HSE06 predicts that ScHfIrCo intermetallic [F-43m, no. 216] (remark: doubtful: it includes the strain energy of another functional's geometry) has an energy of formation of -0.97 eV/atom.
PBEsol+D3 predicts that H2CdF4 [C2/m, no. 12] (remark: doubtful: it includes the strain energy of another functional's geometry) has an energy of formation of -1.88 eV/atom.
PBEsol predicts that Cs4Te3Se [Pm, no. 6] has an energy of formation of -0.89 eV/atom.
MACE-MPA-0 (machine-learned potential) predicts that IrCo2CuGa4 intermetallic [R-3m, no. 166] has an energy of formation of -0.23 eV/atom.
RPA@PBEsol gives the chromium zirconium tantalum carbide CrZrTaC3 [Imm2, no. 44] (remark: doubtful: it includes the strain energy of another functional's geometry) an energy of formation of -0.46 eV/atom.
r2SCAN+rVV10 gives NiCu8In5 intermetallic [Amm2, no. 38] (remark: doubtful: it includes the strain energy of another functional's geometry) an energy of formation of 0.04 eV/atom.
r2SCAN+D3(BJ) predicts that Zr3S2Se2Te2 [P3m1, no. 156] has an energy of formation of -1.49 eV/atom.
r²SCAN gives C16H28AgN2O2 [C2/c, no. 15] (remark: doubtful: it includes the strain energy of another functional's geometry) an energy of formation of -0.18 eV/atom.
PBEsol gives AgScInAl [Pmmm] an energy of formation of -0.35 eV/atom.
r²SCAN predicts that AlSn intermetallic [P-6m2, no. 187] has an energy of formation of 0.27 eV/atom.
rev-vdW-DF2 gives NbReSe2Te2 [P-6m2, no. 187] an energy of formation of -0.24 eV/atom.
r²SCAN predicts that Zr2V3Cr intermetallic [R-3m, no. 166] has an energy of formation of 0.06 eV/atom.
TM gives NbCo3Al2 intermetallic [P4/mmm, no. 123] an energy of formation of -0.45 eV/atom.
HSE06 gives the strontium titanium niobium oxide Sr2TiNbO6 [C2/m, no. 12] (remark: doubtful: it includes the strain energy of another functional's geometry) an energy of formation of -3.09 eV/atom.
MS2 predicts that PbCd2SeTe2 [P3m1, no. 156] (remark: doubtful: it includes the strain energy of another functional's geometry) has an energy of formation of -0.32 eV/atom.
PET-OMat-S (machine-learned potential) predicts that CrRu2MgZn intermetallic [Pmmn, no. 59] has an energy of formation of -0.01 eV/atom.
r2SCAN+D3(BJ) predicts that Bi2TeI [R-3m] has an energy of formation of -0.38 eV/atom.
MS0 predicts that the niobium tungsten platinum silicide Nb3WPt4Si4 [Pm, no. 6] (remark: doubtful: it includes the strain energy of another functional's geometry) has an energy of formation of -0.66 eV/atom.
PBEsol gives the lead telluride Pb2Te5 [C2/m, no. 12] an energy of formation of -0.08 eV/atom.
SevenNet-l3i5 (machine-learned potential) predicts that LaTiNbO6 [P-31c] has an energy of formation of -3.07 eV/atom.
PET-OMat-S (machine-learned potential) predicts that ZrCuGe2 [P4/nmm] has an energy of formation of -0.49 eV/atom.
LDA predicts that ScAl2 intermetallic [P6/mmm, no. 191] has an energy of formation of -0.50 eV/atom. Experimentally, ScAl2 (Fd-3m) has a formation enthalpy of -141.6 kJ/mol (reaction calorimetry).
PBEsol predicts that the indium tin iodide In2SnI4 [C2/m, no. 12] has an energy of formation of -0.59 eV/atom.
TM predicts that the magnesium ruthenium palladium germanide Mg3RuPd2Ge3 [P-62m, no. 189] (remark: doubtful: it includes the strain energy of another functional's geometry) has an energy of formation of -0.47 eV/atom.
SevenNet-0+D3(BJ) (machine-learned potential) predicts that CAl4Cl6O [R3m] has an energy of formation of -0.94 eV/atom.
vdW-DF2 predicts that the hafnium rhodium germanide HfRhGe [Pnma, no. 62] (remark: doubtful: it includes the strain energy of another functional's geometry) has an energy of formation of -0.57 eV/atom.
MACE-MPA-0 (machine-learned potential) predicts that the cesium sodium silver oxide CsNa2AgO2 [I4/mmm, no. 139] has an energy of formation of -1.07 eV/atom.
r²SCAN gives Fe14AlSi [Cmmm] (remark: doubtful) an energy of formation of -0.09 eV/atom.
OFR2 predicts that Sc2OsAu intermetallic [P4/mmm, no. 123] has an energy of formation of -0.71 eV/atom.
LDA gives SrPd3B [Imma] (remark: doubtful: it includes the strain energy of another functional's geometry) an energy of formation of -0.45 eV/atom.
r2SCAN+D3(BJ) gives Zr3TiSe2Te6 [P2/m, no. 10] an energy of formation of -1.11 eV/atom.
MS-B86bl predicts that the zirconium niobium molybdenum sulfide ZrNbMo2S8 [P-6m2, no. 187] (remark: doubtful: it includes the strain energy of another functional's geometry) has an energy of formation of -0.88 eV/atom.